Calculated properties

Calculations on the band of the Si-O stretch of O bonded to In and Si (one mode per cell) at the reacting site after the step In-O-H* + HfCl4 → In-O-HfCl3* + HCl (earlier: InMe3 binds at O-H and loses Me as CH4, then H2O replaces the grafted group's Me with OH, releasing CH4 (twice)) on (101)-oriented alpha-cristobalite SiO₂ with 4.9 Q3 Si-OH surface sites per nm² (cell covering 1.6 square nanometres) with GGA-PBEsol (remark: such values missed their lab check in r2SCAN+rVV10; another conformer than in r2SCAN+rVV10; the product may have lower forms) yield a harmonic frequency ω of 1039 cm^-1.